First-principles data

Formula & Space group & Method & Lowest Γ-point phonon frequency excluding acoustic modes (imaginary reported as negative) [cm^-1] \\
\hline
Cu$_3$Ga & Pm$\bar{3}$m & PET-MAD-S 1.6 (machine-learned potential) & 166.1 \\
Ba$_2$InO$_3$F & P4/nmm & DFT-HSE06 & 41.70 \\